{"compound": "Ti12SnPb3", "space_group": "Imm2", "method": "HSE06 hybrid DFT", "density of states within about 0.4 eV of the Fermi level [states/eV per atom]": 0.760}
{"compound": "Fe2Pt5Pd5", "space_group": "C2/m, monoclinic", "method": "r2SCAN+rVV10", "density of states within about 0.4 eV of the Fermi level [states/eV per atom]": 0.786, "spin polarisation near the Fermi level [%]": -17.01, "largest spin moment on one atom [μB]": 3.558}
{"compound": "ZrRh6Ge4", "space_group": "P-6m2, hexagonal", "system": "neutral antisite Zr on the Ge sublattice (ZrGe) (9-fold site), simulation box of 33 atoms", "method": "GGA-PBEsol", "density of states within about 0.4 eV of the Fermi level [states/eV per atom]": 0.475}
{"compound": "Ca3Ni7Si2", "space_group": "C2/m", "method": "HSE06 hybrid DFT", "density of states within about 0.4 eV of the Fermi level [states/eV per atom]": 0.357}
{"compound": "La6Te3SeS2", "space_group": "C2/m, monoclinic", "method": "EV93", "density of states within about 0.4 eV of the Fermi level [states/eV per atom]": 0.574}
{"compound": "WB", "space_group": "C2/c, monoclinic", "method": "vdW-DF-cx", "density of states within about 0.4 eV of the Fermi level [states/eV per atom]": 0.381}
{"compound": "Ge5Si4C", "space_group": "Imm2, orthorhombic", "system": "Ga replacing Si (GaSi) (site 1 of 4), 1 out of 20", "method": "r2SCAN+SOC", "density of states within about 0.4 eV of the Fermi level [states/eV per atom]": 0.092}
{"compound": "Ti2Se3", "space_group": "P-31c, trigonal", "system": "neutral Ti vacancy (VTi) (site 2 of 3), simulation box of 40 atoms", "method": "GGA-PBEsol", "density of states within about 0.4 eV of the Fermi level [states/eV per atom]": 0.614}
{"compound": "CaMo2Ge2C", "space_group": "P4/mmm", "method": "DFT-LDA", "density of states within about 0.4 eV of the Fermi level [states/eV per atom]": 0.477}
{"compound": "La2Co3RuGe4", "space_group": "C222", "system": "Al substituting for Co (site 2 of 3), 1 in 9", "method": "GGA-PBEsol", "density of states within about 0.4 eV of the Fermi level [states/eV per atom]": 0.656, "spin polarisation near the Fermi level [%]": 2.12, "largest spin moment on one atom [μB]": 0.582}
{"compound": "Pt4Zn3Al", "space_group": "C2/m, monoclinic", "system": "In replacing Zn (InZn) (next to 4 Al and 8 Pt), 1 out of 12", "method": "GGA-PBEsol", "remark": "doubtful", "density of states within about 0.4 eV of the Fermi level [states/eV per atom]": 0.192}
{"compound": "Ba4LaO5", "space_group": "I4, tetragonal", "method": "r2SCAN meta-GGA", "density of states within about 0.4 eV of the Fermi level [states/eV per atom]": 0.215}
{"compound": "Sr5Al6", "space_group": "P-6m2, hexagonal", "system": "Ba replacing Sr (BaSr) (14-fold site), 1 out of 20", "method": "HSE06 hybrid DFT", "density of states within about 0.4 eV of the Fermi level [states/eV per atom]": 0.490}
{"compound": "CoAl4", "space_group": "I4/mmm, tetragonal", "system": "Ga replacing Al (GaAl) (12-fold site), 1 out of 36", "method": "GGA-PBEsol", "density of states within about 0.4 eV of the Fermi level [states/eV per atom]": 0.438}
{"compound": "MgHfSb", "space_group": "Fmmm, orthorhombic", "method": "HSE06 hybrid DFT", "density of states within about 0.4 eV of the Fermi level [states/eV per atom]": 0.378}
{"compound": "Ca2Pt3PdAl4", "space_group": "P-4m2, tetragonal", "method": "AM05", "density of states within about 0.4 eV of the Fermi level [states/eV per atom]": 0.493}